## CaMnGe<sub>2</sub>O<sub>7</sub> [C2], substitutional vanadium on the Ge site, on 1 of 6 sublattice sites
DFT (LDA) results
remark: doubtful: it includes the strain energy of another functional's geometry
substitution energy: -3.1 eV

## PtNi3 [I4/mmm], (100) surface, 5.4 Å film
HSEsol results
remark: doubtful: the cells may be in different spin or electronic states, so their differences needn't come from the stated change
work function: 4.5 eV

## IrCoNi<sub>4</sub>Al<sub>6</sub> [Fmm2], substitutional Zn on the Al site (Zn<sub>Al</sub>) (next to 6 Al, 2 Co, 2 Ir and 4 Ni), on 1 of 12 sublattice sites
r²SCAN+SOC results
density of states within about 0.4 eV of the Fermi level: 0.461 states/eV per atom

## NbC [P6<sub>3</sub>/mmc], neutral Nb monovacancy (V<sub>Nb</sub>) (site 1 of 2), 48-site supercell, μ_Nb at the Nb-rich limit
vdW-DF3-opt2 results
remark: doubtful: it includes the strain energy of another functional's geometry
formation energy: 5.0 eV

## (100) V<sub>2</sub>AuS<sub>4</sub> surface [Imm2], slab thickness = 4.7 Å
DFT (r2SCAN) results
density of states within about 0.2 eV of the Fermi level: 0.607 states/eV per atom

## (11-20) RbLiPbCl<sub>6</sub> surface [P312], slab thickness = 9.9 Å
hybrid DFT (HSE06) results
ionization energy: 7.6 eV

## CaMg<sub>3</sub>Cu<sub>3</sub> [P6<sub>3</sub>/m]
SevenNet-0 (machine-learned potential) results
formation energy: -0.1 eV/atom

## Ge<sub>13</sub>Si [R3]
DFT (r2SCAN) results
lattice constant a: 10.58 Å
lattice constant c: 9.793 Å

## Ga2SeS [P-3m1], sheet, 3 layers
HSE06@PBE results
calculated smallest direct gap: 2.519 eV

## Zr<sub>2</sub>ZnSi [C2], substitutional Mo on the Zr site (Mo<sub>Zr</sub>) (next to 3 Si and 4 Zn), on 1 of 14 sublattice sites
SOGGA results
density of states within about 0.4 eV of the Fermi level: 0.633 states/eV per atom

## Mo<sub>4</sub>S<sub>3</sub>Se<sub>2</sub>Te<sub>3</sub> [Pm]
GW (G₀W₀@r²SCAN) results
calculated widest gap near the Fermi level: 1.111 eV
calculated gap between filled and empty levels: 1.111 eV

## (11-20) Ru<sub>2</sub>NiCu<sub>5</sub> surface [P3m1], slab thickness = 6.4 Å
hybrid DFT (HSE06) results
calculated band gap: 0.0 eV